| Crystal | Space group | Functional | Result |
|---|---|---|---|
| Mn₇O₁₂Sm | Im-3 | r²SCAN+U | mean Bader basin volume (Sm) 14.3 Å³; mean Bader basin volume (Mn) 8.2 Å³; mean Bader basin volume (O) 11.3 Å³ |
| GeHfTi | I4/mmm | r2SCAN | plasma frequency 3.13 eV; rms Fermi velocity 3.52 ×10⁵ m/s; resistivity times mean free path 19.7 ×10⁻¹⁶ Ω m²; lowest plasma frequency 1.82 eV; highest plasma frequency 3.61 eV; resistivity times mean free path along best axis 15.7 ×10⁻¹⁶ Ω m² |
| AuCu₂GaSc₄ | R-3m | r2SCAN | formation energy -0.53 eV/atom |
| AlGaPtRu | Pmmm | r2SCAN | permittivity at 633 nm (ε1) 6.6; permittivity at 633 nm (ε2) 18 |
| C₂MgO₆Tl₂ | R-3 | r²SCAN+rVV10 | energy above hull 4 meV/atom; cohesive energy 5.25 eV/atom; density 5.85 g/cm³; formation energy with spin-orbit coupling -1.673 eV/atom |
| CaZnGa | C2/m | r2SCAN | width of hyperbolic range 0.00 eV; mean interband ε2 from 800 to 2500 nm 26 |
| AlGa₄Rh₅ | P4/mmm | r2SCAN | unscreened plasma energy of free electrons 4.84 eV; least unscreened plasma energy over polarisations 4.53 eV; lowest plasmon 19.50 eV; sunlight absorbed by an opaque piece 48 %; daylight through a 10 nm film 29 %; width of hyperbolic range 0.00 eV |
| As₃Ca₂CuPd₄ | P-4m2 | r2SCAN | volume 18.5 Å³/atom |